{"compound": "3C-silicon carbide", "system": "indium replacing carbon (InC), defect conc. 1E20/cm3, q = +2, 3 unpaired e⁻, excl. free-carrier scattering", "method": "HSE06 (partly with r²SCAN force constants) + T-matrix and Boltzmann transport", "remark": "the same calculation in r2SCAN missed its lab check on dopants that give free carriers; the defect's scattering is probably a little low; leaves out scattering by the defect's spin or reorientation; may not be converged in the phonon mesh; from a small supercell, whose images affect the defect strongly", "κL at 200 K [W/mK]": 222, "κL at 400 K [W/mK]": 154, "κL at 600 K [W/mK]": 118}
{"compound": "zinc-blende boron arsenide", "system": "fluorine replacing arsenic (FAs), q = -1, spin 1/2, with off-center relaxation of F, defects at 1×10²⁶ m⁻³, phonon-electron scattering omitted", "method": "r²SCAN + T-matrix and Boltzmann transport", "remark": "this method missed its lab check on dopants that give free carriers; leaves out scattering by the defect's spin or reorientation", "κL at 200 K [W/mK]": 143, "κL at 400 K [W/mK]": 87.8, "κL at 600 K [W/mK]": 70.2}
{"compound": "α-Ga2O3", "space_group": "R-3c", "system": "interstitial H, charge +1, no free-carrier scattering, 1e20 defects/cm³, averaged over directions", "method": "HSE06 (partly with r²SCAN force constants) + T-matrix and Boltzmann transport", "remark": "the same calculation in r2SCAN missed its lab check on dopants that give free carriers; the defect's scattering is probably a little low", "κL at 200 K [W/mK]": 22.6, "κL at 400 K [W/mK]": 10.1, "κL at 600 K [W/mK]": 6.73}
{"compound": "zinc-blende GeSi", "space_group": "F-43m", "system": "Sb on Ge's site, ordered model, charge +1, no free-carrier scattering, 1e20 defects/cm³", "method": "r²SCAN + T-matrix and Boltzmann transport", "remark": "this method missed its lab check on dopants that give free carriers; the real, disordered material conducts heat much less well", "κL at 200 K [W/mK]": 106, "κL at 400 K [W/mK]": 59.6, "κL at 600 K [W/mK]": 42.6}
{"compound": "zinc-blende InP", "space_group": "F-43m", "system": "O on P's site, charge -1, no free-carrier scattering, 1e20 defects/cm³", "method": "r²SCAN + T-matrix and Boltzmann transport", "remark": "this method missed its lab check on dopants that give free carriers; the defect's scattering is probably a little low", "κL at 200 K [W/mK]": 40.5, "κL at 400 K [W/mK]": 22.4, "κL at 600 K [W/mK]": 15.3}
{"compound": "c-boron nitride", "system": "magnesium replacing boron (MgB), net charge -1 per defect, number density 1 x 10^20/cm^3, scattering by free charge carriers excluded", "method": "r²SCAN + T-matrix and Boltzmann transport", "remark": "this method missed its lab check on dopants that give free carriers; the defect's scattering is probably a little low", "κL at 200 K [W/mK]": 714, "κL at 400 K [W/mK]": 314, "κL at 600 K [W/mK]": 255}
{"compound": "Si (silicon)", "system": "gallium at a substitutional site (GaSi), net charge -1 per defect, number density 1 x 10^20/cm^3, scattering by free charge carriers excluded", "method": "r²SCAN + T-matrix and Boltzmann transport", "remark": "this method missed its lab check on dopants that give free carriers", "κL at 200 K [W/mK]": 149, "κL at 400 K [W/mK]": 73.6, "κL at 600 K [W/mK]": 49.9}
{"compound": "α-Al2O3", "space_group": "R-3c", "system": "Au on Al's site, charge -2, Au relaxed off the site, no free-carrier scattering, 1e20 defects/cm³, averaged over directions", "method": "HSE06 (partly with r²SCAN force constants) + T-matrix and Boltzmann transport", "remark": "the same calculation in r2SCAN missed its lab check on dopants that give free carriers; the defect's scattering is probably a little low", "κL at 200 K [W/mK]": 33.5, "κL at 400 K [W/mK]": 18.3, "κL at 600 K [W/mK]": 13.0}
{"compound": "ZnO (zinc oxide)", "system": "indium replacing zinc (InZn), q = +1, defect density 1×10²⁰ cm⁻³, without phonon-carrier scattering, orientational average", "method": "PBEsol (partly with r²SCAN force constants) + T-matrix and Boltzmann transport", "remark": "the same calculation in r2SCAN missed its lab check on dopants that give free carriers; the defect's scattering is probably a little low", "κL at 200 K [W/mK]": 55.0, "κL at 400 K [W/mK]": 26.2, "κL at 600 K [W/mK]": 16.5}
{"compound": "AlN (aluminum nitride)", "system": "arsenic replacing aluminum (AsAl), direction-averaged, at a neutral defect density of 1e20 cm^-3", "method": "r²SCAN + T-matrix and Boltzmann transport", "remark": "this method missed its lab check", "κL at 200 K [W/mK]": 165, "κL at 400 K [W/mK]": 96.1, "κL at 600 K [W/mK]": 71.0}
{"compound": "ZnInGaO4 (indium gallium zinc oxide)", "space_group": "R3m", "system": "beryllium replacing gallium (BeGa), ordered structure, charge state -1, phonon-carrier scattering neglected, defect concentration 1×10²⁰ cm⁻³, directionally averaged", "method": "HSE06 (partly with r²SCAN force constants) + T-matrix and Boltzmann transport", "remark": "the same calculation in r2SCAN missed its lab check on dopants that give free carriers; the defect's scattering is probably a little low; the real, disordered material conducts heat much less well", "κL at 200 K [W/mK]": 35.4, "κL at 400 K [W/mK]": 15.8, "κL at 600 K [W/mK]": 10.2}
{"compound": "C", "space_group": "Fd-3m", "system": "Br on C's site, charge +1, no free-carrier scattering, 1e20 defects/cm³", "method": "PBEsol (partly with r²SCAN force constants) + T-matrix and Boltzmann transport", "remark": "the same calculation in r2SCAN missed its lab check on dopants that give free carriers; from a small supercell, whose images affect the defect strongly; the force constants are rough", "κL at 200 K [W/mK]": 678, "κL at 400 K [W/mK]": 398, "κL at 600 K [W/mK]": 363}
{"compound": "InAs (indium arsenide)", "system": "yttrium replacing indium (YIn), with 1 × 10²⁰ cm⁻³ of charge-neutral defects", "method": "HSE06 (partly with r²SCAN force constants) + T-matrix and Boltzmann transport", "remark": "the same calculation in r2SCAN missed its lab check", "κL at 200 K [W/mK]": 21.2, "κL at 400 K [W/mK]": 11.8, "κL at 600 K [W/mK]": 8.12}
{"compound": "MgO", "space_group": "Fm-3m", "system": "Nb on Mg's site, charge +3, no free-carrier scattering, 1e20 defects/cm³", "method": "r²SCAN + T-matrix and Boltzmann transport", "remark": "this method missed its lab check on dopants that give free carriers; the defect's scattering is probably a little low", "κL at 200 K [W/mK]": 53.7, "κL at 400 K [W/mK]": 28.9, "κL at 600 K [W/mK]": 19.7}
{"compound": "zinc-blende AlAs", "space_group": "F-43m", "system": "C on As's site, charge -1, no free-carrier scattering, 1e20 defects/cm³", "method": "PBEsol (partly with r²SCAN force constants) + T-matrix and Boltzmann transport", "remark": "the same calculation in r2SCAN missed its lab check on dopants that give free carriers; the defect's scattering is probably a little low", "κL at 200 K [W/mK]": 55.1, "κL at 400 K [W/mK]": 29.8, "κL at 600 K [W/mK]": 20.3}
{"compound": "zinc-blende AlP", "space_group": "F-43m", "system": "In on Al's site, neutral, 1e20 defects/cm³", "method": "r²SCAN + T-matrix and Boltzmann transport", "remark": "this method missed its lab check", "κL at 200 K [W/mK]": 64.7, "κL at 400 K [W/mK]": 37.5, "κL at 600 K [W/mK]": 26.5}
{"compound": "zinc-blende GaAs", "space_group": "F-43m", "system": "F on As's site, charge +2, F relaxed off the site, no free-carrier scattering, 1e20 defects/cm³", "method": "PBEsol (partly with r²SCAN force constants) + T-matrix and Boltzmann transport", "remark": "the same calculation in r2SCAN missed its lab check on dopants that give free carriers; the defect's scattering is probably a little low", "κL at 200 K [W/mK]": 19.9, "κL at 400 K [W/mK]": 12.3, "κL at 600 K [W/mK]": 9.03}